Calculated properties

[DFT-HSE06] orthorhombic Ca2PN3 in Cmc21: onset of strong absorption (10 per μm) = 4.562 eV, reflectance at 589 nm = 12.36 %, refractive index at 589 nm = 2.084, extinction coefficient at 589 nm = 0.000, refractive index at 193 nm = 2.502, extinction coefficient at 193 nm = 0.654
[OFR2] cubic V-Ga-Ir compound V6GaIr in Pm-3, superlattice, 1/1 stacking: density of states within about 0.4 eV of the Fermi level = 0.926 states/eV per atom
[MACE-MPA-0 (machine-learned potential)] trigonal sodium aluminum telluride NaAlTe2 in P-3m1: formation energy = -0.63 eV/atom
[DFT-PBEsol] orthorhombic calcium bromide chloride (CaBrCl) in Cmmm, superlattice, 1/1 stacking: highest zone-centre vibration of the computed cell = 230.7 cm⁻¹
[DFT (LDA)] trigonal lutetium silver telluride LuAgTe2 in P-3m1 (remark: doubtful: it includes the strain energy of another functional's geometry): formation energy = -0.76 eV/atom
[mBJ] orthorhombic potassium metaniobate (remark: doubtful): hole mass (harmonic mean over directions) = 1.892 m_e
[DFT-r2SCAN] tetragonal Y-Zn-Al-Ga compound YZn2AlGa in P4/nmm, superlattice, 1/1 stacking: density of states within about 0.4 eV of the Fermi level = 0.251 states/eV per atom
[BEEF-vdW] TiNbMoCu in Pmmm, 2 + 2 superlattice: density of states within about 0.4 eV of the Fermi level = 0.909 states/eV per atom
[DFT-HSE06] orthorhombic Sc-Ni-Ga compound ScNiGa in Imma: density of states within about 0.4 eV of the Fermi level = 0.449 states/eV per atom
[DFT-PBEsol] epsilon-triiron carbide (remark: doubtful): reflectance at 589 nm = 56.99 %, refractive index at 589 nm = 2.889, extinction coefficient at 589 nm = 3.427, extinction coefficient at 193 nm = 2.355
[SevenNet-0 (machine-learned potential)] orthorhombic Ta-Nb-Co compound TaNbCo4 in Pmma, superlattice, 2/2 stacking: volume = 12.8 Å³/atom
[DFT-r2SCAN] tetragonal MoWB2O8 in P-4, superlattice, 2/2 stacking: density = 3.930 g/cm³, mean distance to the nearest neighbour = 1.524 Å, lattice constant a = 5.321 Å, lattice constant c = 12.82 Å, mean distance from W to its 4 nearest neighbours = 1.830 Å, mean distance from Mo to its 4 nearest neighbours = 1.830 Å